Computed values

Formula; Space group; System; Functional; Remark; Result
a-GaZnO (Ga:Zn = 2:1); -; "H atom (of a hydroxyl; nearest O at 0.967 and 2.35 Å; its O has Ga at 2.00 Å (which has 3 O), Ga at 2.03 Å (5 O)) at interstitial H (charge -1; as a hydroxyl; nearest metals Ga at 2.5 Å, Ga at 2.5 Å, Zn at 2.6 Å, Zn at 2.7 Å and Ga at 3.1 Å)"; HSE06 on r²SCAN geometries; "such values missed their lab check, which had only other elements; a learned potential made the glass; metals trap two of the electrons, and in HSE06 such forms are almost never as stable as charge +1; includes a lasting rearrangement of the glass"; "quadrupole coupling C_Q of ²H 0.298 MHz; field-gradient asymmetry η 0.04"
cobalt monosilicide (CoSi); P2₁3, no. 198; substitutional Nb on the Co site; r2SCAN; "not checked against measurements; it's magnetic in only some functionals"; "formation energy relative to that of Nb's most stable site (extreme Co-rich limit, where a native defect costs no energy) 2.91 eV; formation energy relative to that of Nb's most stable site (extreme Si-rich limit, where a native defect costs no energy) 0.00 eV; formation energy relative to that of Nb's most stable site (chemical potentials midway between their two extremes) 1.23 eV"
Cu on the Sc sublattice at the Σ5 (310)[001] symmetric tilt GB of Cu3Au-type Al₃Sc; -; A = 1.06 nm² per solute; RPBE; "not checked against measurements; the solute relaxes over 1 Å off that site"; segregation energy from a substitutional site in bulk Al3Sc (negative if bound) (most stable site) -0.80 eV
wurtzite-type GaN with yttrium substituted on 33.3% of the cation sites; -; (0001)-oriented film at -3% biaxial strain, single Ga₃₂Y₁₆N₄₈ special quasirandom structure; r²SCAN+rVV10; not checked against measurements; "lattice constant a 3.296 Å; lattice constant c 5.469 Å"
tantalum carbide (TaC); Fm-3m, no. 225; Al diffusion by exchange with a vacancy, substitutional on the C site, paired with V_C; r2SCAN; -; "Bader charge of Al (in the lowest state) 0.61 e; magnetic moment of Al (in the lowest state) 0.0 μB; relaxation volume (in the lowest state) 9.3 Å³; shortest Al-Ta distance (in the lowest state) 2.39 Å"
polar orthorhombic (Pca21) ZrO₂ with La on 12.5% of the cation sites and compensating vacancies on 3.12% of the O sites, with the dopants filling adjacent cation planes in turn, normal to the polar phase's b axis; -; fully relaxed Zr₂₈La₄O₆₂ supercell; r²SCAN+rVV10; not checked against measurements; mean optical permittivity 4.94
aqueous conversion of [Pb(C3H2O4)(H2O)3] (seesaw, singlet, ligand bound by 1 carboxyl O) to [Pb(C3H2O4)(H2O)2] (seesaw, singlet, ligand bound by 2 carboxyl O); -; "balanced by liquid water; ligand, in any protonation state: malonate"; ωB97M-V/SMD//B3LYP-D4 with 12 explicit outer waters and a learned potential's vibrations; "not checked against measurements; unsure by about 10 kJ/mol"; standard Gibbs energy change at 25 °C 15.0 kJ/mol
tantalum in place of an copper atom in amorphous Cu₅₀Ta₅₀; -; arithmetic mean over sites; RPBE on r²SCAN geometries; "the same calculation in r2SCAN missed its lab check; a learned potential made the glass; only 1 site gave a value; sites were chosen for an easy hop of the host's atom"; activation energy of the vacancy hop relative to Cu's own (barrier difference less binding) -0.22 eV
gas-phase reaction SbH2(OiPr) → SbH + iPrOH; -; -; CCSD(T)//PBE0-D3(BJ); "not checked against measurements; the products need a change of spin"; activation enthalpy at 298 K (one step) 186.0 kJ/mol
adsorbate-free Ru(0001); -; C atom (bonded to 3 H and C) of intact adsorbed EtOH, areal coverage of 0.99 per square nanometer; r²SCAN ΔSCF on r²SCAN+rVV10 geometries; not checked against measurements; "core-level C 1s binding-energy shift (relative to C bonded to 3 H and C in gaseous EtOH, after adding the adsorbate-free surface's work function) -1.02 eV; initial-state part of the C 1s shift (relative to C bonded to 3 H and C in gaseous EtOH, after adding the adsorbate-free surface's work function) 1.41 eV; final-state (screening) part of the C 1s shift (relative to C bonded to 3 H and C in gaseous EtOH, after adding the adsorbate-free surface's work function) -2.43 eV"
OH- and NH-terminated β-Si₃N₄(0001) (6.0 OH/nm², 6.0 NH/nm²); -; "H2 adsorbed on a full inhibitor layer of bis(dimethylamino)dimethylsilane (bound by SiMe2(NMe2)2 + H* → SiC4H12N* + C2H7N; 2.0 per nm²), 1.50 nm² slab cell, gas phase at 10 Pa"; transition-state theory on r²SCAN+rVV10; "this method missed its lab check on layers' densities and losses; the slab has a lower form"; log10 of the equilibrium fractional coverage by the intact molecule, ignoring reactions (250 °C) -6.3
α-cristobalite SiO₂(101) surface with a single-silanol density of 4.9 nm⁻²; -; "reaction O-SiMe2(NMe2)* + N2H4 → O-SiMe2(NHNH2)* + HNMe2 (co-reactant's ligand exchange; following O-H* + SiMe2(NMe2)2 → O-SiMe2(NMe2)* + HNMe2; the grafted Si is bonded to one O of the surface), 1.63 nm² supercell"; rev-vdW-DF2//r²SCAN+rVV10; "r2SCAN+rVV10 missed its lab check on barriers; a higher saddle may lie on the way"; "activation barrier (from the adsorbed state) 1.32 eV; transition-state energy (relative to the separated reactants) 0.47 eV; reverse barrier (from the adsorbed products) 0.57 eV"
S-covered Cu(111) at a coverage of 13.7 S atoms/nm², starting from the clean surface; -; 0.66 nm² supercell; r²SCAN+rVV10; "a rebuilt layer, which a real surface needn't reach; this method missed its lab check on level shifts"; "work function 5.17 eV; change in work function from the unmodified surface 0.23 eV"
gaseous AlCl(NH3)⁺; -; doublet, cation of: amminechloroaluminium; ωB97X-D3(BJ); -; "Hirshfeld charge on the Al atom 0.66 e; Hirshfeld charge on the Cl atom -0.11 e; Hirshfeld charge on the ammine ligand 0.45 e; Hirshfeld spin population on the Al atom 0.82; Hirshfeld spin population on the Cl atom 0.09; Hirshfeld spin population on the ammine ligand 0.09"
the transition state in the aqueous cleavage of the Ge-H bond of GeH(GeH3)2-H (a cluster model of germanium) by F⁻; -; "3 further explicit waters, etchant at 1 mol/L, direct path with no adduct; at this point: Ge-F forms, Ge-H breaks and H transfer"; B3LYP-D4/C-PCM; -; "Ge-H distance (bond to the leaving group) 2.101 Å; magnitude of the imaginary frequency 565 cm-1; Ge-F distance (forming bond) 1.903 Å; angle between the forming bond and the bond to the leaving group 177 degrees"
2H-tungsten diselenide; P6₃/mmc, no. 194; interstitial Zn atom, atoms exchanged with reservoirs of the pure elements; HSE06; "a lower state may be missing; not checked against measurements"; "formation energy with Fermi level in mid gap 2.21 eV; most stable charge with Fermi level in mid gap 1 e; formation energy with Fermi level at valence band top (charge +2) 0.95 eV; formation energy with Fermi level at valence band top (charge +1) 1.45 eV; formation energy with Fermi level at valence band top (charge 0) 2.31 eV"
molybdenum (Mo); Im-3m, no. 229; freestanding 0.89 nm (110) film, 4 ML thick; PBEsol on rescaled r²SCAN geometries; this method missed its lab check on elements' work functions; work function 4.75 eV
bare (100)-oriented silicon surface with asymmetric dimers in a primitive (2×2) pattern; -; "C atom (bonded to 3 H and In; one of 3 alike) of intact adsorbed InMe3, areal coverage of 0.85 per square nanometer"; HSE06 ΔSCF on r²SCAN+rVV10 geometries; "not checked against measurements; at best metastable, as a reacted form is lower"; core-level C 1s binding-energy shift (relative to C bonded to 3 H and In in gaseous InMe3) -2.13 eV
bulk HfO₂ crystal; P21/c; etch reaction HfO2(s) + 4 Hacac(g) → Hf(acac)4(g) + 2 H2O(g); ωB97M-V//r²SCAN+rVV10; only r2SCAN+rVV10 has a lab check's verdict; overall reaction energy per atom removed -0.21 eV
a-Al₂O₃-coated a-InGaZn₄O₇; -; model's 9 O atoms bonded to three Zn and one Ga in the amorphous InGaZn4O7 in a stack; PBEsol on HSE06 geometries; "atoms' shifts narrowly missed their lab check; one small model of the interface"; "mean initial-state O 1s binding-energy shift (relative to the mean line inside the amorphous InGaZn4O7) 0.06 eV; lowest initial-state O 1s binding-energy shift (relative to the mean line inside the amorphous InGaZn4O7) -0.41 eV; highest initial-state O 1s binding-energy shift (relative to the mean line inside the amorphous InGaZn4O7) 0.57 eV"
substitutional Ga on the S site in freestanding GaS monolayer; -; -; rev-vdW-DF2; "the same atoms are lower as another defect; such values missed their lab check"; "transition level above valence band (+2/+1) -0.53 eV; transition level below conduction band (+2/+1) 2.96 eV; transition level relative to the vacuum level (+2/+1) -6.97 eV; transition level above valence band (+1/0) 0.38 eV; transition level below conduction band (+1/0) 2.05 eV; transition level relative to the vacuum level (+1/0) -6.07 eV"
orthorhombic (Pca2_1) Hf₀.₅Zr₀.₅O₂(001) ferroelectric capacitor with W(110) electrodes at zero bias; -; 8 cation planes thick, ordered alloy, bcc W strained to fit the film, single domain, polarization counted from cubic fluorite, with Si in place of all the outermost cations at its top interface, at the top electrode; LDA on r²SCAN+rVV10 geometries; "the same calculation in r2SCAN+rVV10 missed its lab check; an interface reacted; includes any change in the interface's bonding"; change in the electron barrier on polarization switching (pointing away from the electrode minus toward it) 0.46 eV
the gas-phase dissociative ionization e⁻ + MoFCl4 → MoFCl3⁺ + Cl + 2 e⁻; -; -; B2GP-PLYP-D3(BJ)//ωB97X-D3(BJ); not checked against measurements; thermochemical threshold energy at 0 K 11.00 eV
isolated system of one neutral vanadium atom and one neutral silver atom; -; lowest-energy electronic solution found, classical scattering integral over the repulsive part of the pair potential, energy as E_CM; scalar-relativistic r²SCAN; not checked against measurements; "momentum-transfer cross section (at 100 eV) 4.03 Å²; momentum-transfer cross section (at 300 eV) 2.49 Å²; momentum-transfer cross section (at 1000 eV) 1.38 Å²; momentum-transfer cross section (at 3000 eV) 0.721 Å²"
S-doped InP (F-43m, 6.1×10²⁰ cm⁻³, 3.12% of P sites substituted); -; periodically repeated neutral impurity, at the pure host's r2SCAN+rVV10 lattice constants, SOC not included; r2SCAN; the same calculation in HSE06 missed its lab check; computed change in the band gap on doping (between the host-like band edges) -0.050 eV
P42/nmc-phase Hf₀.₅Zr₀.₅O₂ whose cation sites are 12.5% Al and whose O sites are 3.12% vacant, the vacancies compensating the dopant; -; σ = 0, single SQS configuration, Hf₁₄Zr₁₄Al₄O₆₂; PBEsol; "not checked against measurements; the tetragonal cell is distorted, and is tetragonal only on average"; mean optical permittivity 5.10
Rh₂BaB₂; I4/mmm, no. 139; cell and coordinates from the r²SCAN meta-GGA; r²SCAN+SOC + Boltzmann transport with a constant relaxation time; "the same calculation in r2SCAN missed its lab check on Hall coefficients for a constant mean free path; the mean Hall coefficient's sign depends on the scattering that is assumed"; "ordinary weak-field Hall coefficient at 295 K (negative if electron-like) (field along a) -9.15 ×10⁻¹⁰ m³/C; ordinary weak-field Hall coefficient at 295 K (negative if electron-like) (field along c) 14.1 ×10⁻¹⁰ m³/C; ordinary weak-field Hall coefficient at 295 K (negative if electron-like) (averaged over directions) -1.39 ×10⁻¹⁰ m³/C"
gas-phase reaction CoCp2 + HF → CoCpF + CpH; -; -; CCSD(T)//PBE0-D3(BJ); "not checked against measurements; a ground state's spin is unsure; a large T1 diagnostic"; reaction enthalpy at 298 K 117.1 kJ/mol
gaseous Sn(NEtMe)3; -; name: tris(ethylmethylamido)tin; binary-encounter-Bethe (BEB) theory on Hartree-Fock orbitals with an ωB97M-V threshold; not checked against measurements; "total electron-impact ionization cross section at 50 eV 32.7 Å²; total electron-impact ionization cross section at 70 eV 34.7 Å²; total electron-impact ionization cross section at 100 eV 33.8 Å²; total electron-impact ionization cross section at 200 eV 26.7 Å²; total electron-impact ionization cross section at 500 eV 15.6 Å²; total electron-impact ionization cross section at 1000 eV 9.43 Å²"
gas-phase reaction AlMe3(PMe3) → AlMe3 + PMe3; -; -; a collision-limit estimate on PBE0-D3(BJ); not checked against measurements; "log10 of an upper bound on the high-pressure rate constant in s⁻¹ (200 °C) 7.4; log10 of an upper bound on the high-pressure rate constant in s⁻¹ (300 °C) 9.2; log10 of an upper bound on the high-pressure rate constant in s⁻¹ (400 °C) 10.5"
polar o-phase (Pca21) ZrO₂ (110) film with 8 layers of metal ions and vacuum on both sides; -; P ∥ c, 3 H₂O(ads) per face, 37 Å² cell; r²SCAN+rVV10; "not checked against measurements; sensitive to the arrangement of H"; "magnitude of the difference between its faces' vacuum levels 0.01 eV; change in ionisation energy from the bare film (from the bulk band edge, mean of both faces) -0.24 eV"
(110)-oriented germanium in which every top surface atom carries one H atom; -; etch step (*Ge)(*GeH)2GeF + HCl(g) → (*Ge)(*GeH)GeClF + *GeH2 (HCl breaking the Ge-Ge chain bond), cell area 1.36 nm²; HSE06-D3(BJ)//r²SCAN+rVV10 with a ωB97M-V cluster correction; r2SCAN+rVV10 missed its lab check on barriers; "activation barrier (from the adsorbed state) 2.32 eV; transition-state energy (relative to the separated reactants) 2.01 eV; reverse barrier 1.68 eV"